Within r2SCAN, ZrHfN₂ (P3̄m1, trigonal) (remark: doubtful: it includes the strain energy of another functional's geometry) is found to have an energy difference ΔE with respect to the P6̄m2 arrangement having 25% dissimilar-atom pairs of 0.009 meV per atom.